Calculated properties

When FePt4Ni3 (I4/mmm) is calculated with HSEsol, the calculated band gap E_g is 0.00 eV.